First-principles data

We ran HSE06-D3(BJ)//r2SCAN+rVV10 on a neutral Al atom on Si's site in Cl-covered Si(001)-2×1 (2.36 nm² cell) (remark: r2SCAN+rVV10 missed its lab check; its electronic state is in doubt) and found that its ΔE_seg (L9 → L6), <0 favourable is -0.02 eV and its segregation energy from the ninth atomic layer to the top atomic layer, with that site's Cl gone to the gas as ½ Cl2 (negative if favourable) is 1.29 eV.